{"compound": "amorphous indium zinc oxide with an atomic In:Zn ratio of 1:5", "system": "Zn atom (bonded to 3 O; to 4 O without the defect; 3.21 Å from the defect) at interstitial H (charge -1; as a hydroxyl; nearest metals Zn at 2.4 Å, Zn at 2.5 Å, Zn at 2.5 Å, Zn at 2.6 Å and Zn at 2.7 Å)", "method": "HSE06 on r²SCAN geometries", "remark": "such values missed their lab check; a learned potential made the glass; metals trap two of the electrons, and in HSE06 such forms are almost never as stable as charge +1; includes a lasting rearrangement of the glass", "quadrupole coupling C_Q of ⁶⁷Zn [MHz]": 9.1}
{"compound": "bare Si(100) in the p(2×2) buckled-dimer reconstruction", "system": "F atom (in BF2; bonded to B; one of 2 alike) of reacted BF3 (split into BF2 (on Si) and F (on Si)), adsorption density 0.85 nm⁻²", "method": "HSE06 ΔSCF on r²SCAN+rVV10 geometries", "remark": "not checked against measurements; other products may be lower", "core-level F 1s binding-energy shift (relative to F bonded to B in gaseous BF3) [eV]": -2.96}
{"compound": "non-crystalline InGaZnO₄", "system": "H atom (neighbours Ga at 1.61 Å (which has 3 O), Zn at 1.83 Å (3 O); nearest O at 2.61 and 2.66 Å) at an O vacancy holding one H (charge +1; as H on metal; the missing O was bonded to 2 Ga and 2 Zn; nearest metals Zn at 1.7 Å, Ga at 1.7 Å, Ga at 2.3 Å, Zn at 2.6 Å and Zn at 3.6 Å)", "method": "HSE06 on r²SCAN geometries", "remark": "such values missed their lab check, which had only other elements; a learned potential made the glass", "quadrupole coupling C_Q of ²H [MHz]": 0.078, "field-gradient asymmetry η": 0.22}
{"compound": "gas-phase dissociation ScMe2(OH) → ScMe(OH) + CH3", "method": "CCSD(T)//ωB97X-D3(BJ)", "remark": "not checked against measurements", "bond dissociation energy at 0 K [eV]": 3.04}
{"compound": "the gas-phase dissociative electron attachment e⁻ + IrH2F2 → IrHF2 + H⁻", "method": "PBE0-D3(BJ)//ωB97X-D3(BJ)", "remark": "not checked against measurements", "thermochemical threshold energy at 0 K [eV]": 1.91}
{"compound": "O-site N at the (112̄0) 180° domain boundary in R3c LiNbO₃", "system": "Y-type domain wall, defect charge -1, position (0.625, 0.875, 0.25) referred to the paraelectric parent's rhombohedral cell, one defect per 82 Å² in the wall plane", "method": "HSE06 on r²SCAN+rVV10 geometries", "remark": "not checked against measurements; the two domains differ here, though by symmetry they shouldn't; uncorrected for its images' field, which can attract the wall", "binding energy to the wall (positive if they attract) [eV]": -0.003, "size of its energy difference between the two domains [eV]": 0.034}
{"compound": "bare β-Ga2O3(010)", "system": "O atom (in ClMoO2; bonded to Mo) of the adsorbed product of the step MoO2Cl2 → MoO2Cl* + Cl*, coverage 0.73 per nm²", "method": "r²SCAN on r²SCAN+rVV10 geometries", "remark": "the surface is metastable, as it has a lower form; the product may have lower forms", "Bader charge of O (ground state) [e]": -0.75}
{"compound": "atomic C adsorbed on Ru/Si-terminated CsCl-type RuSi(110)", "method": "RPBE//rev-vdW-DF2", "remark": "the same calculation in rev-vdW-DF2 missed its lab check", "formation energy (against CH4(g) and H2(g)) [eV]": 2.74}
{"compound": "a free-standing (110) film of 8 cation layers cut from rutile (P42/mnm) SnO2", "system": "bare", "method": "one-shot HSE06 on r²SCAN+rVV10 orbitals and geometries", "remark": "not checked against measurements", "surface energy (mean of both faces) [J/m2]": 1.24, "energy relative to the bulk rutile (P42/mnm) phase [meV per cation]": 208.3}
{"compound": "InF₃(011̄2)", "system": "reaction InCl3* → In vacancy + InCl3(g) at a top In atom (originally bonded to 6 F), in-plane supercell area: 1.17 nm2", "method": "ωB97M-V//r²SCAN+rVV10", "remark": "not checked against measurements; a state may be metastable", "desorption energy of the etch product [eV]": 3.26}
{"compound": "hexagonal B₂Zr", "space_group": "P6/mmm", "system": "Cuᵢ", "method": "DFT-r2SCAN", "remark": "not checked against measurements; may not be converged with the cell's size; it pushes an atom of B off its site", "solution energy (against bulk Cu) [eV]": 6.57}
{"compound": "substitutional F at the O site in a-InGaZnO with In:Ga:Zn = 4:1:1", "system": "charge -1, as a fluoride ion, with two electrons trapped near it, with F bonded to Zn at 2.25 Å, In at 2.31 Å, In at 2.34 Å, In at 2.55 Å", "method": "DFT-r2SCAN", "remark": "a learned potential made the glass; in a larger cell the conduction band may take its electrons", "highest harmonic wavenumber of the defect's atoms, with the host held [cm-1]": 249, "Bader charge of that F [e]": -0.81}